{"compound": "α-Mg2GeO4", "method": "r²SCAN", "thermal pressure coefficient along the a axis at room temperature [MPa/K]": 3.4, "∂Pb/∂T at constant strain at room temperature [MPa/K]": 3.3, "c-axis thermal pressure coefficient at room temperature [MPa/K]": 3.5}
{"compound": "cubic ScRhTe", "space_group": "F-43m", "system": "for T = 600 K", "method": "r²SCAN", "phonon frequency below which 50% of the heat is carried [cm⁻¹]": 68, "phonon frequency below which 90% of the heat is carried [cm⁻¹]": 117}
{"compound": "trigonal Sc2In4O9", "space_group": "P-3c1", "method": "r²SCAN", "mean Sc on-site force constant [N/m]": 242, "mean In on-site force constant [N/m]": 261, "mean O on-site force constant [N/m]": 184}
{"compound": "Sr2Bi2O7", "space_group": "Imma", "method": "r²SCAN+SOC", "remark": "The undoped crystal's own electrons and holes change the coefficient by 10 μV/K or more up to 10¹⁸ per cm³ at 600 K and up to 10¹⁹ at 900 K, and the second set's often at heavier doping and lower temperature too. Those values, of which some even have their sign reversed, hang on the gap, and on giving electrons and holes the same relaxation time. r2SCAN usually makes a gap too narrow. HSE06 gives these bands a gap of 1.71 eV", "ni(600 K) [cm⁻³]": 3.7e+16, "ni(900 K) [cm⁻³]": 1e+18}